Q: What does r²SCAN give for ThIrP (space group I4₁md)?
A: The total magnetic moment per atom is 0.00 Bohr magnetons per atom.

Task: estimate the r²SCAN result for MgBeC (space group P4/nmm).
Answer: incompressibility 145 GPa

Task: estimate the r2SCAN+rVV10 result for the (10-1) surface of ZrSeS (space group C2/m).
Answer: IP 6.11 eV

Q: What does r2SCAN+rVV10 give for the (001) surface of HfGeTe (space group P4/nmm)?
A: The E_surf is 0.29 J m⁻².

Task: estimate the PBEsol result for mixed CH₃/Br-terminated Si(111) (CH₃:Br = 2:1).
Answer: grafting energy (ΔE_graft) -0.0459 eV per site

Q: What does r²SCAN give for antiperovskite Sc3InN (space group Pm-3m)?
A: The E_form is -1.27 eV/atom.

Q: What does PBE give for ThCr2Si2-type BaRh₂As₂ (space group I4/mmm)?
A: The E_form is -0.82 eV/atom.

Task: estimate the r²SCAN result for Ba2AlSbO6 (space group Fm-3m).
Answer: mass per unit volume 6.81 g/cm^3, signed distance to the hull of all other phases (positive above) 14 meV/atom and E_coh 5.43 eV/atom